First-principles data

Compound, Symmetry, Method, Real part of the relative permittivity at 633 nm, ε″(633 nm)
HfNiCuAl, P-6m2, r²SCAN, 8.3, 16
TaW4Ir5, P4/mmm, r²SCAN, 9.8, 28
Nb2 Zn1, P4_2/mnm, r²SCAN, -10, 27
Ba1 Ca3 Pd1, Pm-3m, r²SCAN, -5.1, 8.1
La3Ni2Rh2Ge4, Immm, r²SCAN, 3.9, 15
Al1 In3 Rh4, P4/mmm, r²SCAN, -0.37, 14
Hf1 Ni2 Pt1, P4/mmm, r²SCAN, 17, 38
Al4 Ba1 Sr1, F-43m, r²SCAN, -10, 19
Al1 Fe1 Mn2, Pmmm, r²SCAN, -2.1, 23
H1 K1 Po1, Pm, r2SCAN+rVV10, 1.1, 0.20
ScIr3B4, P63/m, r²SCAN, 21, 22
Ni2In-type Cu2In, -, r²SCAN, -6.2, 36
Be8 Os3 Ti1, P3m1, r²SCAN, 5.2, 25
Sc3CSeF, P21/m, r²SCAN, 6.3, 4.5
Fe1 Ni1 P6, C2/m, r²SCAN, 24, 16
P1 Pt1 S2 Y4, P2/m, r²SCAN, 3.7, 3.6
Ba2CaGa3Sn4, P-4m2, r²SCAN, -3.2, 21
B4 La2 Pt1 Rh4, Fmmm, r²SCAN, 1.2, 18
Ge4 La2 Rh3 Zn1, P-4m2, r²SCAN, -2.7, 12
Se5 Y6 Zn1, C2/m, r²SCAN, -0.27, 8.0
As1 Cu4 Sb3 Sr2, P-4m2, r²SCAN, 6.5, 4.9
In1 Rh1 Tb4, F-43m, r²SCAN, 4.3, 15
In1 Ni2 Ti1, P4/mmm, r²SCAN, 8.1, 19
SrYSb, I4/mmm, r2SCAN+rVV10, 7.1, 3.8